Simulation summary

PbK2O2 (#2); DFT-r2SCAN; mass per unit volume: 4.68 g cm⁻³; ΔE vs. competing phases: -9 meV/atom; crystal binding energy relative to isolated atoms: 3.44 eV atom⁻¹
FeBaSi3O9 (#9); r2SCAN+U; mass per unit volume: 3.79 g cm⁻³
Ga4ZnCo2Ge (#35); r2SCAN+rVV10; mass per unit volume: 7.40 g cm⁻³; crystal binding energy relative to isolated atoms: 3.61 eV atom⁻¹; DOS(E_F): 0.216 per eV per atom
V7Ti5O28 (#146); r2SCAN+U; mass per unit volume: 2.72 g cm⁻³; ΔE vs. competing phases: 52 meV/atom; DOS(E_F): 0.16 per eV per atom